formula & space group & functional & elastic constant C33 [GPa] & elastic constant C44 [GPa] & highest zone-centre vibration of the computed cell [cm⁻¹] & Poisson's ratio (Hill average) \\
\hline
tetragonal scandium iridium germanide ScIr2Ge & I4/mmm & PBEsol & 317.9 & 85.92 & 295.0 & 0.338 \\